Calculations on acetic acid adsorbed on a-Al2O3 with a surface OH coverage of 7.2 per nm² (supercell area of 1.11 nm²) with HSE06-D3(BJ)//r2SCAN+rVV10 (remark: not checked against measurements; includes a surface proton's move; one patch of a glass that a learned potential made; the slab has a lower form) yield a molecular adsorption energy (negative if bound) of -1.42 eV.
Calculations on dichlorobis(cyclopentadienyl)hafnium adsorbed on a full inhibitor layer of acetylacetone (enol) (bound by Hacac + OH* → C5H7O2* + H2O; 3.3 per nm²), less one molecule per cell, on a-HfO2 with a surface OH coverage of 6.7 per nm² (supercell area of 1.19 nm²) with r2SCAN+rVV10 (remark: not checked against measurements; one patch of a glass that a learned potential made) yield a molecular adsorption energy (negative if bound) of -0.68 eV.
With optB88-vdW//r2SCAN+rVV10, we obtain for bis(dimethylamino)dimethylsilane adsorbed on hydroxylated monoclinic ZrO2(-111), with 4.5 bridging OH per nm² (1.33 nm² cell) (remark: not checked against measurements; includes a rearrangement of the surface) a molecular adsorption energy (negative if bound) of -1.58 eV.
With rev-vdW-DF2//r2SCAN+rVV10, we obtain for MoOF4 adsorbed on a full inhibitor layer of aniline (bound by aniline → C6H6N* + ½ H2; 4.5 per nm²), less one molecule per cell, on bare TiN(100) (1.78 nm² cell) (remark: not checked against measurements) a molecular adsorption energy (negative if bound) of -2.75 eV.